First-principles data

ωB97X-D3(BJ) predicts that gaseous Te(OH)(OtBu)⁺ (doublet, cation of: (tert-butoxo)(hydroxo)tellurium) has a minimum center–ligand bond length r(Te–O) of 1.865 Å, a longest Te–O distance from the central atom to a ligand of 1.878 Å and an O-Te-O bond angle of 94 deg.